DFT results

| crystal | symmetry | system | theory | specific surface energy [J/m2] |
|---|---|---|---|---|
| WGeAs | C2/m | (110) surface | LDA | 1.78 |
| Cu1 Rb1 Te3 | P1̄, #2 | (010) surface | r2SCAN+rVV10 | 0.23 |